Simulation summary

monoclinic HfO2 (space group P2_1/c, No. 14), silicon–zirconium complex (Si_{Hf}–Zr_{Hf})
functional: HSE06
binding energy (positive if they attract) (Fermi level at the host's own trapped hole's level): 0.03 eV
binding energy (positive if they attract) (Fermi level at mid-gap): 0.02 eV
binding energy (positive if they attract) (between neutral defects): 0.02 eV